Computed values

Formula  Case  Functional  Remark  Binding energy Eb of the chlorine 2p3/2 level with respect to the vacuum level of the surface without adsorbates (calibrated to one measured line) [eV]
bare monoclinic-phase HfO2 (001) substrate  Cl atom (bonded to B) of intact adsorbed BCl3, coverage 0.95 per nm²  PBEsol ΔSCF on r2SCAN+rVV10 geometries  its lab check passed, but had no case like this; the surface is metastable, as it has a lower form; at best metastable, as a reacted form is lower; a bond of the surface opens  204.95
bare monoclinic ZrO2(-111)  Cl atom (bonded to 2 Zr of the surface) of reacted SiH3Cl (split into SiH3 (on O) and Cl (on Zr)), coverage 0.75 per nm²  r2SCAN ΔSCF on r2SCAN+rVV10 geometries  its lab check passed, but had no case like this; other products may be lower  203.23
(100)-oriented Si0.5Ge0.5 in the 2×1 dimer reconstruction with one chemisorbed Cl at every dimer atom  surface Cl atom (bonded to Ge, and to Al of the adsorbate; 0.1 Å above the adsorbate-free surface's top heavy atom) beside reacted AlMe2Cl (split into CH3AlCl2 (with Cl from the slab, on Cl) and CH3 (on Si)), coverage 0.82 per nm²  HSE06 ΔSCF on r2SCAN+rVV10 geometries  its lab check passed, but had no case like this; one random arrangement of the alloy; other products may be lower  205.09